First-principles data

TM run on ordered Sr0.8Ca0.2Te (R-3m, no. 166), at the lattice parameters of Ba4CaTe5 finished: hole mass (harmonic mean over directions) = 0.413 m_e
rVV10 run on carbon ditelluride (CTe2) (Pbcn, no. 60) finished: hole mass (harmonic mean over directions) = 0.300 m_e